## bixbyite indium sesquioxide (#206), Ga_In-C_O pair, charge +3, spin 1/2, on the In site with 6 O at a mean 2.19 Å, about C1 symmetry, nucleus: In with 5 O at 2.09 to 2.31 Å, 3.4 Å from the atom with the most spin
DD-PBE0 on HSE06 geometries results
remark: probably depends on the cell's size
e²Qq/h of ¹¹⁵In: 224 MHz
spin density integrated over the atom's Voronoi cell: 0.011 electrons